Simulation summary

When the etch step *PtF3 + *F → PtF4(g) (the Pt is an adatom, and takes F from the terrace) on Pt(111) with 8.4×10¹⁴ cm⁻² F adsorbed on the terrace (lateral cell area of 1.07 nm²) is calculated with r²SCAN+rVV10, the transition-state Bader charge of the reacting Pt atom is 1.25 e and the transition-state Bader charge of the reacting F atom is -0.54 e.